Simulation summary

formula	space group	system	method	remark	result
amorphous SiO2 with 4.1 OH per nm²	-	reaction [C4H10O3P]* + Ru(chd)(CO)3 → [C4H10O3P]Ru(chd)(CO)2* + CO (Ru(chd)(CO)3 = tricarbonyl(1,3-cyclohexadiene)ruthenium) at a full inhibitor layer of butylphosphonic acid (bound by BuPO3H2 + OH* → PC4H10O3* + H2O; 3.4 per nm²), 1.45 nm² cell	r²SCAN+rVV10	not checked against measurements; one patch of a glass that a learned potential made; the slab has a lower form	reaction energy from the separated reactants to the adsorbed products 0.76 eV; overall energy change of reaction from isolated reactants to isolated products 0.96 eV
amorphous H12Si108 (a-Si:H, 10 at.% H)	-	one H2 molecule, lowest-energy interstitial site of one cell, centre 2.89 Å from the nearest pristine host atom, shortest contact with the host H···Si 2.66 Å	r²SCAN on r²SCAN+rVV10 geometries	not checked against measurements; a learned potential made the glass	E_sol (vs. free gas, < 0 if bound) 0.12 eV
GaAs (F-43m) with Zn replacing 1.56% of the Ga atoms (3.4×10²⁰ cm⁻³)	-	regularly spaced neutral dopants, constrained to the pristine r2SCAN cell, no SO coupling	LAK on r²SCAN geometries	the same calculation in HSE06 missed its lab check	theoretical ΔE_g on doping (host-like band edges) -0.025 eV
diamond-cubic Ge	Fd-3m, cubic	W at a substitutional site (WGe), 1×10^20 uncharged defects per cm³, each with 2 unpaired electrons	r²SCAN + T-matrix and Boltzmann transport	this method missed its lab check; leaves out scattering by the defect's spin or reorientation	mode-averaged phonon-defect scattering rate at 0.5 THz with only the interatomic force constants (IFCs) perturbed 0.031 ns⁻¹; mode-averaged phonon-defect scattering rate at 1 THz with only the interatomic force constants (IFCs) perturbed 0.58 ns⁻¹; mode-averaged phonon-defect scattering rate at 1.5 THz with only the interatomic force constants (IFCs) perturbed 4.4 ns⁻¹; mode-averaged phonon-defect scattering rate at 2 THz with only the interatomic force constants (IFCs) perturbed 50 ns⁻¹; mode-averaged phonon-defect scattering rate at 3 THz with only the interatomic force constants (IFCs) perturbed 42 ns⁻¹; mode-averaged phonon-defect scattering rate at 4 THz with only the interatomic force constants (IFCs) perturbed 8.2 ns⁻¹
aqueous equilibrium [SiO2F2]²⁻ + HF + H2O ⇌ [SiF3(OH)3]²⁻	-	-	r²SCAN-D4/SMD//B3LYP-D4 with 12 explicit outer waters	not checked against measurements, and ωB97M-V/SMD's mean absolute error on binding constants is 1.8 log units	logarithmic equilibrium constant log K at 25 °C 1.7
monoclinic HfO2	P21/c, monoclinic	C–Ti defect pair (CO–TiHf), lowest-energy structure taken separately for each charge	DFT-r2SCAN	not checked against measurements	minimum principal component of the elastic dipole tensor, charge state +2, Fermi level at the valence band maximum (positive for expansion) -7.2 eV; elastic dipole tensor, middle principal component, q = +2, E_F at VBM, positive if the defect expands the lattice -5.4 eV; largest elastic dipole eigenvalue at charge +2, Fermi energy at the valence-band maximum (positive if the lattice expands) 2.8 eV
isolated system of one neutral vanadium atom and one neutral tungsten atom	-	classical trajectories on the repulsive branch of the lowest potential curve found, V impinging on stationary W, laboratory impact energy	scalar-relativistic r²SCAN	not checked against measurements	cross-section for nuclear stopping at an energy of 128 eV 166 eV Å²; cross-section for nuclear stopping at an energy of 383 eV 332 eV Å²; cross-section for nuclear stopping at an energy of 1277 eV 648 eV Å²; cross-section for nuclear stopping at an energy of 3831 eV 1060 eV Å²
the reaction Ir(CO)* → Ir* + CO* on Si-terminated IrSi(011) (axes b < a < c)	-	-	rev-vdW-DF2	this method missed its lab check	activation energy (E_a) relative to the adsorbed reactant state 1.49 eV
loss of CF3 from Ta(CF3)F4 to give TaF4 in the gas phase	-	-	r²SCAN-D4//ωB97X-D3(BJ)	not checked against measurements	bond dissociation energy D_0 2.67 eV
cassiterite (SnO2)	-	Pb at the Sn position (PbSn), at the chemical-potential limit giving the lowest formation energy, Δμ(Pb) = -1.48 eV, Δμ(Sn) = -3.41 eV (elemental references)	r²SCAN with HSE06 band edges	not checked against measurements	E_f(q = 0, E_F = E_VBM) 0.98 eV; defect formation enthalpy with the Fermi energy at midgap 0.98 eV
zinc-blende BN	-	B self-interstitial (B_{i}), charge +2, spin 1/2, about C3v symmetry, nucleus: B with 4 N at 1.47 to 1.71 Å and 1 B at 1.72 Å, 1.72 Å from the atom with the most spin, mean of 3 alike	r²SCAN on HSE06 geometries	this charge is never the stable one; in a test radical the isotropic part was over 25% off the all-electron value	isotropic ¹¹B hyperfine coupling constant -6.88 MHz; A_dip(¹¹B) (A∥ = A_iso + 2A_dip) 3.90 MHz
OH-terminated amorphous Al2O3 (7.2 OH nm⁻²)	-	inhibitor layer of trimethoxy(phenyl)silane (bound by SiPh(OMe)3 + H* → SiC8H11O2* + CH4O), surface cell area 1.11 nm²	HSE06-D3(BJ)//r²SCAN+rVV10	r2SCAN+rVV10 missed its lab check on layers' densities and losses; one patch of a glass that a learned potential made; sensitive to the site; the full layer is bonded otherwise than a lone molecule; the slab has a lower form	areal density at saturation (limit: no sites left, or further molecules bound more than 1.2 eV less strongly than the first) 2.7 molecules per nm²
diamond cubic Si	Fd-3m	Sn on Si's site next to a vacancy of Si, in its lowest form at each charge	DD-r²SCAN	-	V_rel (q = +1, E_F = VBM) -9.7 Å^3; ΔV_rel (q = +1, E_F = E_C) -12.4 Å^3; min. slope of formation energy vs. (001) biaxial tensile strain across orientational variants of the defect, q = +1, E_F = VBM 55 meV/%; maximum dE_f/dε over defect orientations for biaxial tensile strain in the (001) plane, q = +1, E_F at the VBM 86 meV/%; minimum ∂E_form/∂ε over orientations, uniaxial tension along [110] with lateral relaxation, charge state +1, Fermi level at E_v -49 meV/%; max ∂E_form/∂ε for [110] uniaxial stress, tension positive, maximum taken over orientations, charge state q = +1, ε_F = VBM 101 meV/%
beta-Si3N4	-	P at the Si position (PSi), lowest-energy structure taken separately for each charge	DD-r²SCAN	not checked against measurements	minimum principal component of the elastic dipole tensor, charge state +1, Fermi level at the valence band maximum (positive for expansion) -6.7 eV; elastic dipole tensor, middle principal component, q = +1, E_F at VBM, positive if the defect expands the lattice -5.2 eV; largest elastic dipole eigenvalue at charge +1, Fermi energy at the valence-band maximum (positive if the lattice expands) -3.7 eV
otherwise H-covered Si(001)-2×1	-	reaction Si2H6(g) → SiH3* + SiH3* (dissociative adsorption; SiH3 goes to the Si atom and SiH3 to the Sn atom) at the two atoms of one dimer (bare Si and bare Sn), 2.36 nm² cell	rev-vdW-DF2//r²SCAN+rVV10	r2SCAN+rVV10 missed its lab check on barriers; one fragment hasn't reached its own site; other bonds change too	reverse activation energy 0.35 eV
zinc-blende GeSi	F-43m, cubic	Pd at the Ge position (PdGe), ordered cell, neutral defect	DFT-r2SCAN	rough, as its electronic state depends on the k-points	off-center displacement of Pd 0.20 angstrom
aqueous cleavage of the Ti-N bond of Ti(OOH)(OH)2-NHTi(OH)3 (a cluster model of titanium nitride in peroxide) by H3PO4	-	3 additional explicit water molecules, 1 M etchant, pathway in which the metal first binds the incoming group	ωB97M-V/C-PCM//B3LYP-D4	this method missed its lab check; the metal has fewer neighbors than in many solids, so may react far more easily than its film; the metal may hold too few waters; ωB97M-V's barriers on metals are below measured ones; forms with a further bridge, which can be much lower, were left out	Δ‡G at 25 °C (greatest increase from the reactants or any preceding local minimum) 59.2 kJ mol⁻¹; base-10 logarithm of the per-bond Eyring rate in s⁻¹ at 25 °C and an etchant concentration of 1 mol L⁻¹ 2.4
indium gallium oxide (amorphous, 3 In per 1 Ga)	-	O atom (of a hydroxyl; neighbours In at 2.21 Å (which has 6 O), In at 2.25 Å (6 O), In at 2.41 Å (7 O); H at 0.973 Å; 0.97 Å from the defect) at interstitial H (charge +1; as a hydroxyl; nearest metals In at 2.7 Å, In at 2.8 Å, In at 2.8 Å, Ga at 3.0 Å and In at 3.2 Å)	DFT-r2SCAN	not checked against measurements; a learned potential made the glass; includes a lasting rearrangement of the glass; without the cell's charged background, about 0.2 eV higher per unit of positive charge; with the core hole its sign may differ	O 1s binding energy shift in the initial-state approximation, relative to the O mean in the pristine film 0.77 eV; initial-state ΔBE(O 1s) vs. the same atom without the defect 0.81 eV
reaction Ru(acac)* → Ru(CH3C(O)CHC(CH2)O)* + H* on Ru(10-15)	-	acac: acetylacetonate	harmonic transition-state theory on r²SCAN+rVV10//rev-vdW-DF2	the same calculation in rev-vdW-DF2 missed its lab check on barriers	log10(k_f/s⁻¹) at 200 °C 10.4; log10(k_f/s⁻¹) at 300 °C 10.7; log10(k_f/s⁻¹) at 400 °C 10.9; log10 of the reverse rate constant in s⁻¹ at 300 °C, per site at unit coverages 3.5
MoH(ad) + H(ad) → Mo(ad) + H2(ad) on Mo(110)	-	-	r²SCAN+rVV10//rev-vdW-DF2	the same calculation in rev-vdW-DF2 missed its lab check; only an estimate, as no saddle converged	E_act vs. separately adsorbed reactants 1.11 eV
isolated system of one neutral chromium atom and one neutral cesium atom	-	state: lowest found, energy reference: free atoms	scalar-relativistic ωB97M-V	not checked against measurements	potential energy of interaction with the atoms 1.3 Å apart 51.37 eV; potential energy of interaction with the atoms 1.4 Å apart 34.75 eV; potential energy of interaction with the atoms 1.5 Å apart 23.73 eV; potential energy of interaction with the atoms 1.6 Å apart 16.34 eV; potential energy of interaction with the atoms 1.8 Å apart 7.712 eV; potential energy of interaction with the atoms 2 Å apart 3.562 eV
amorphous In-Ga-Zn oxide (In:Ga:Zn = 2:2:1)	-	O atom (bonded to 2 In and 2 Ga at 1.95 to 2.29 Å), defect-free, quenched sample 7	r²SCAN with semicore states	such values missed their lab check; a learned potential made the glass	¹⁷O quadrupolar coupling constant C_Q 3.59 MHz
amorphous InGaZnO_x (In/Ga/Zn molar ratio 4/1/1)	-	In atom (with a share of the trapped electrons; neighbours O at 2.12, 2.16, 2.24, 2.46 and 2.51 Å; nearest metal In at 2.81 Å; 3.75 Å from the defect) at interstitial H (charge -1; as a hydroxyl; nearest metals Ga at 2.3 Å, In at 2.4 Å, In at 2.6 Å, Zn at 2.7 Å and In at 2.7 Å)	HSE06 on r²SCAN geometries	such values missed their lab check, which had only other elements; a learned potential made the glass; metals trap two of the electrons, and in HSE06 such forms are almost never as stable as charge +1	C_Q(¹¹⁵In) -306 MHz; η_Q 0.18
isolated system of one neutral lutetium atom and one neutral gold atom	-	collision: head-on, energy: CM frame, electronic state: lowest found	scalar-relativistic Hartree-Fock	not checked against measurements	r_min at 1000 eV 0.764 angstrom; r_min at 3000 eV 0.581 angstrom